DFT results

gaseous Sc(vinyl)3 by PBE0-D3(BJ) -> Sc-C distance (centre to ligand) 2.141 Å, intrinsic atomic orbital charge on the central Sc 1.23 e, Bader charge on the central Sc 1.88 e
the product complex of the gas-phase silylation ScCp3 + SiH4 → Sc(SiH3)Cp2 + CpH, singlet by ωB97X-D3(BJ) -> Sc-C distance (bond that the reaction breaks) 2.91 Å, Sc-C Mayer bond order (bond that the reaction breaks) 0.31, H-Si distance (bond that the reaction breaks) 2.97 Å, H-Si Mayer bond order (bond that the reaction breaks) 0.00, Sc-Si distance (bond that the reaction forms) 2.69 Å, Sc-Si Mayer bond order (bond that the reaction forms) 0.83
transition state of the gas-phase protolysis ScCp3 + HI → ScCp2I + CpH, singlet PES by ωB97X-D3(BJ) -> Sc-C distance (breaking bond) 2.56 Å, Sc-C Mayer bond order (breaking bond) 0.87, H-I distance (breaking bond) 1.69 Å, H-I Mayer bond order (breaking bond) 0.73, Sc-I distance (forming bond) 3.18 Å, Sc-I Mayer bond order (forming bond) 0.36
gas-phase ligand exchange ScCp3 + Al(CH3)3 → Sc(CH3)Cp2 + Al(CH3)2Cp by ωB97X-D3(BJ) -> Sc-C distance (reacting bond in the first reactant) 2.51 Å, Sc-C Mayer bond order (reacting bond in the first reactant) 1.66, Hirshfeld charge on the Sc in the first reactant 0.43 e, Al-C distance (reacting bond in the second reactant) 1.96 Å, Al-C Mayer bond order (reacting bond in the second reactant) 1.05, Hirshfeld charge on the Al in the second reactant 0.59 e
gaseous ScEtCl2⁺, doublet, cation of: dichloro(ethyl)scandium by ωB97X-D3(BJ) -> Sc-C distance (center to ligand) 2.441 Å, Sc-Cl distance (center to ligand) 2.216 Å, smallest C-Sc-Cl angle 117 degrees, largest C-Sc-Cl angle 118 degrees, Cl-Sc-Cl angle 125 degrees
gaseous ScMe3, name: trimethylscandium by ωB97X-D3(BJ) -> Sc-C distance (center to ligand) 2.190 Å, C-Sc-C angle 120 degrees